TaNi6Al (space group P4/mmm) by GGA-PBEsol => average DOS within approximately ±0.4 eV of the Fermi level 0.343 states/eV per atom
ScNbFeSi2 (space group C2/m) by v2-sregTM => average DOS within approximately ±0.4 eV of the Fermi level 0.747 states/eV per atom
MgCu2 (space group P63/mmc) by AM05 => average DOS within approximately ±0.4 eV of the Fermi level 0.368 states/eV per atom
PdNb2S6 (space group C2/m), neutral H interstitial, 27 atoms per supercell by HSE06 => average DOS within approximately ±0.4 eV of the Fermi level 0.126 states/eV per atom
YZrAs (space group P4/nmm), (100) surface, 10.2 Å film by r²SCAN => average DOS within approximately ±0.2 eV of the Fermi level 0.962 states/eV per atom
In (space group I4/mmm), Bi substituting for In, 1 in 32 by PET-MAD-S 1.6 (machine-learned potential) => ΔE_sub 0.2 eV
Pb3SnSe4 (space group P4/mmm), (110) surface, 12.1 Å film by LDA (remark: doubtful: it includes the strain energy of another functional's geometry) => specific surface energy 0.3 J/m2
H2FePO5 (space group C2/c), Mn atom occupying a Fe lattice site, 1/4 substitution by HSE06 (remark: not the ground state) => computed largest energy gap near the Fermi level 3.402 eV, computed electronic gap between occupied and empty levels 3.402 eV, net magnetic moment of the simulation cell (spin only) 19 μ_B, maximum atom-resolved spin moment 4.183 μ_B